Calculated properties

trigonal TaInSe₂ (P3m1, #156), neutral vacancy on the In sublattice, supercell size: 36 atoms, reference: pure elements
functional: GGA-PBE
remark: doubtful: it includes the strain energy of another functional's geometry
formation energy: 0.50 eV

spinel CuCr₄FeS₈, P incorporated on the S sublattice (next to 3 Cr and 1 Cu), 12.5% P substitution
functional: GGA-PBEsol
remark: not the ground state
lattice constant a: 9.703 Å
mean distance from the doped site to its 4 nearest neighbours: 2.292 Å
change in volume per atom: -0.441 %

monoclinic Zn₂SnGeN₄ (Pc, #7)
functional: GGA-PBE
lattice constant a: 5.393 Å
lattice constant b: 5.713 Å
lattice constant c: 8.549 Å

LaSn2 (Cmmm), (100) surface, 6.8 Å film
functional: GGA-PBEsol
calculated band gap: 0.00 eV